Simulation summary

clean W(110), surface W atom (bonded to 10 W, and to S of the adsorbate; level with the adsorbate-free surface's top heavy atom) beside reacted MeSO3H (split into CH3O2S (on W) and OH (on W)), coverage 0.88 × 10¹⁴ cm⁻²; PBEsol ΔSCF on r²SCAN+rVV10 geometries (remark: its lab check passed, but had no case like this; other products may be lower); W 4f7/2 binding energy (referenced to the Fermi level, calibrated to one measured line): 30.95 eV; W 4f7/2 relative binding energy (substrate line set to zero): -0.44 eV